r²SCAN+rVV10 gives a w-Al0.67Sc0.33N(0001) capacitor (Al(111) electrodes, shorted, V = 0) (8 cation planes thick, ordered alloy with zigzag chains of the rarer cation, fcc Al strained to fit the film, abrupt single-domain model, with 1/3 H added for each outermost cation at its top interface, polarized toward the top interface) (remark: not checked against measurements) a mean out-of-plane polar shift between the cation and anion sublattices in the bulk of 0.50 Å.